Computed values

r2SCAN meta-GGA run on Lu2Zr2O7 pyrochlore finished: atomic volume = 12.8 Å³/atom
HSE06 hybrid DFT run on wurtzite AlN (space group P63mc), +1% uniaxial strain along [0001], other dimensions held finished: theoretical lowest direct band-gap energy E_dir = 5.582 eV; vs measured: unstrained AlN (hexagonal, P63mc): band gap = 5.9 eV (293 K)
HSE06 hybrid DFT run on Mn-In compound MnIn (space group P4/mmm) finished: theoretical E_g = 0.00 eV
PBE0 run on CsRbLi2S2 (cesium rubidium lithium sulfide) (space group P4mm) finished: theoretical E_g = 4.40 eV
DFT-LDA run on Mo-Co compound MoCo (space group P4/mmm) finished: density of states within about 0.2 eV of the Fermi energy = 0.616 states/eV per atom, average band velocity magnitude at E_F = 5.499 10⁵ m/s
DFT (PBEsol) run on Li2ScAlO4 (lithium scandium aluminum oxide) (space group I-42m) finished: atomic volume = 10.9 Å³/atom
DFT (PBEsol) run on V-Cu compound VCu3 (space group Pm-3m), at the lattice parameters of VIr3 finished: magnetic moment = 0.77 μ_B/atom
DD-RSH-CAM run on BAlAs2 (space group Pmm2), ε_biax = -1.5% in the (001) plane finished: theoretical E_g = 0.88 eV